Computed values

Compound, System, Theory, Remark, non-specularity 1 − p of electron scattering (0 if specular), "Resistivity increase due to surface scattering times film thickness, per surface, for thick films, averaged over the direction of current flow [μΩ cm nm]", "Thickness-normalized surface resistivity contribution, Δρ·t per surface, thick film, [1-210] current direction [μΩ cm nm]", "Thickness-normalized surface resistivity contribution, Δρ·t per surface, thick film, [0001] current direction [μΩ cm nm]"
hcp Ru(10-10) roughened by 0.25 monolayer of its own atoms on random lattice sites, "mean of 2 samples, cut with its top layer 0.78 Å above the next, 92 Å² surface cell", r2SCAN + Boltzmann transport, this method missed its lab check, 0.849, 5.74, 7.78, 3.70